crystal	space group	case	theory	remark	result
Ga3AlBN5	R3m, no. 160	-	PET-OMat-S (machine-learned potential)	doubtful: the cell is unstable against strain in DFT	c11 219.7 GPa; c12 236.7 GPa; c13 86.01 GPa; c33 461.1 GPa; c44 91.31 GPa
ZrCoPtAl	F-43m, no. 216	-	MACE-MPA-0 (machine-learned potential)	-	c11 162.1 GPa; c12 177.2 GPa; c44 27.72 GPa
NaIn2LaP2	P-3m1, no. 164	-	PET-OMAD-S (machine-learned potential)	-	c11 57.57 GPa; c12 69.43 GPa; c13 30.63 GPa; c33 85.69 GPa; c44 15.96 GPa
ScSiSe3	P-31m, no. 162	cell parameters taken from ScSiTe3	r2SCAN+D3(BJ)	-	c11 63.38 GPa; c12 8.43 GPa; c13 -4.68 GPa; c33 -0.77 GPa; c44 4.18 GPa